First-principles data

HSE06 hybrid DFT gives Ge3Se4 (C2/m, no. 12) a calculated band gap of 0.00 eV.
DFT-LDA gives MgHgS2 (Cm, no. 8) (+1% isotropic strain within the (001) plane) a calculated band gap of 1.21 eV.